DFT results

1. electron-induced loss of a singly charged sulfur cation from gas-phase MoSCl<sub>4</sub> leaving neutral MoCl<sub>4</sub> and 2 free electrons: B2GP-PLYP-D3(BJ)//ωB97X-D3(BJ) (remark: not checked against measurements) E<sub>th</sub> (thermochemical, 0 K) 13.66 eV
2. gas-phase dissociative electron attachment e⁻ + NMe2Pr → (CH3)2NCHCH2CH3⁻ + H, parent molecule: N,N-dimethylpropylamine: B2GP-PLYP-D3(BJ)//ωB97X-D3(BJ) (remark: not checked against measurements) E<sub>th</sub> (thermochemical, 0 K) 4.10 eV
3. electron-impact ion-pair formation from gas-phase Co(SiCl<sub>3</sub>)(CO)<sub>3</sub> producing Co(SiCl<sub>3</sub>)(CO)<sub>2</sub>⁻ and CO⁺: r²SCAN-D4//ωB97X-D3(BJ) (remark: not checked against measurements; the double hybrid and the other functionals disagree) E<sub>th</sub> (thermochemical, 0 K) 13.00 eV
4. gas-phase dissociative electron attachment e⁻ + MoF5(NHMe) → MoF4(NHMe)⁻ + F: r²SCAN-D4//ωB97X-D3(BJ) (remark: not checked against measurements) E<sub>th</sub> (thermochemical, 0 K) 1.64 eV
5. the gas-phase dissociative ionization e⁻ + As(OMe)3 → As(OMe)2⁺ + OCH3 + 2 e⁻: CCSD(T)//ωB97X-D3(BJ) (remark: not checked against measurements) E<sub>th</sub> (thermochemical, 0 K) 10.33 eV
6. electron-induced loss of a singly charged iodine cation from gas-phase GeClI<sub>2</sub> leaving neutral GeClI and 2 free electrons: CCSD(T)//ωB97X-D3(BJ) (remark: not checked against measurements) E<sub>th</sub> (thermochemical, 0 K) 11.13 eV
7. the gas-phase dissociative ionization e⁻ + GeH2(C2H4) → GeH2⁺ (as loosely held pieces) + C2H4 + 2 e⁻: ωB97M-V//ωB97X-D3(BJ) (remark: not checked against measurements) E<sub>th</sub> (thermochemical, 0 K) 9.40 eV
8. gas-phase dissociative electron attachment e⁻ + GaMeCl2 → GaMeCl⁻ + Cl: r²SCAN-D4//ωB97X-D3(BJ) (remark: not checked against measurements) E<sub>th</sub> (thermochemical, 0 K) 2.59 eV
9. gas-phase dissociative electron attachment e⁻ + ZrCl2(NMe2)2 → ZrCl2(NMe2) + NMe2⁻: ωB97M-V//ωB97X-D3(BJ) (remark: not checked against measurements) E<sub>th</sub> (thermochemical, 0 K) 3.31 eV
10. the gas-phase ion-pair formation e⁻ + InF → In⁺ + F⁻ + e⁻: ωB97M-V//ωB97X-D3(BJ) (remark: not checked against measurements) E<sub>th</sub> (thermochemical, 0 K) 7.78 eV
11. W(NO)⁺ + CO + 2e⁻ channel in electron ionization of gas-phase W(CO)(NO): ωB97M-V//ωB97X-D3(BJ) (remark: not checked against measurements; unsure, as CCSD(T) disagrees; a ground state's spin is unsure) E<sub>th</sub> (thermochemical, 0 K) 9.32 eV
12. gas-phase dissociative electron attachment e⁻ + SbCl2(OEt) → SbCl2⁻ + OEt: CCSD(T)//ωB97X-D3(BJ) (remark: not checked against measurements; a ground state's spin is unsure; a structure keeps a stray imaginary mode) E<sub>th</sub> (thermochemical, 0 K) 1.35 eV